First-principles data

As measured, InN (P63mc) has a = 3.54, c = 5.7 Å and a density of 6.78 g/cm³ (wurtzite). At the GGA-PBEsol level, w-InN shows a lattice constant a of 3.531 Å, a lattice constant c of 5.703 Å, a density of 6.947 g/cm³, a mean distance to the nearest neighbour of 2.152 Å and a shortest distance between two atoms of 2.152 Å.

At the PET-OMAD-S+D3(BJ) (machine-learned potential) level, a 2D form of Ga2TeSe shows a formation energy of -0.28 eV/atom.

At the optB88-vdW level, a neutral Mo vacancy in WMoO6 (P4mm, No. 99) (32-atom supercell, referenced to the pure elements) (remark: doubtful: it includes the strain energy of another functional's geometry) shows a formation energy of 15.81 eV.

At the SCAN level, a (110)-oriented surface of Cu (Fm-3m, No. 225) (8.7-Å-thick slab) shows a density of states within about 0.2 eV of the Fermi level of 0.268 states/eV per atom.

At the r²SCAN+SOC level, a (100) film of Ag3Sn (about 7 Å thick, with Pd for the outermost Ag) (remark: doubtful) shows a density of states within about 0.2 eV of the Fermi level of 0.373 states/eV per atom.

According to SevenNet-0+D3(BJ) (machine-learned potential), S substituting for N (next to 3 Ge and 1 Zn) in ZnGeN2 (R3m) (1 in 14) has a substitution energy of 0.41 eV.

At the r2SCAN meta-GGA level, Cl substituting for O (next to 2 Ge and 1 Si) in SnGe2SiO8 (C2/m) (4.17% Cl) shows a lattice constant a of 9.098 Å, a lattice constant b of 5.904 Å, a lattice constant c of 4.558 Å, a mean distance from the doped site to its 3 nearest neighbours of 2.312 Å and a change in volume per atom of 6.366 %.

According to PET-OMAD-S (machine-learned potential), a Zr dopant on a Sc site in ScTaMo4 (F-43m, No. 216) (1 in every 4 substituted) has a substitution energy of -0.18 eV.

At the GGA-PBEsol level, TaMoN2 (P-6, No. 174) shows a density of states within about 0.4 eV of the Fermi level of 0.496 states/eV per atom.

At the vdW-DF level, a neutral Mo vacancy (next to 3 Se and 3 Te) in WMoSe3Te (P3m1) (36-atom cell) shows a computed gap between filled and empty levels of 0.000 eV.

At the GGA-PBEsol level, a (110)-oriented surface of TiHfCN (P4/mmm, No. 123) (8.9-Å-thick slab) shows a work function of 3.27 eV.

At the GGA-PBE level, a (010)-oriented surface of Hf2Ti2CN (Cmmm, No. 65) (7.6-Å-thick slab) shows a work function of 3.48 eV.